Simulation summary

Calculations on CaAg6Ge2 (space group P4/mmm) (+1% biaxial strain in the (001) plane) with HSE12s yield a density of states within about 0.2 eV of the Fermi level of 0.235 states/eV per atom, an energy relative to the unstrained cell of 1.085 meV/atom and a mean in-plane stress, positive in tension of 0.777 GPa.